Calculated properties

Compound	System	Theory	Intrinsic atomic orbital charge on V [e]	Intrinsic atomic orbital charge on the NO3 ligand [e]	Intrinsic atomic orbital charge on the oxo ligand [e]	Mean intrinsic atomic orbital charge per water ligand [e]	Intrinsic atomic orbital charge on the most positive H [e]	Spin population on V
monocation [VO(NO<sub>3</sub>)(H<sub>2</sub>O)<sub>4</sub>]⁺ in water solution	distorted octahedral, doublet, ligand bound by 1 O; ligand, in any protonation state: nitrate	ωB97M-V/SMD//B3LYP-D4 with no outer waters	1.44	-0.68	-0.45	0.17	0.451	1.16